DFT results

- RhSb₂ in P2₁/c: r2SCAN mean separation ⟨d⟩ between rhodium and its 6 closest neighbors 2.648 Å
- LaPd2Rh2Hg in Imm2: r2SCAN mean separation ⟨d⟩ between rhodium and its 6 closest neighbors 2.683 Å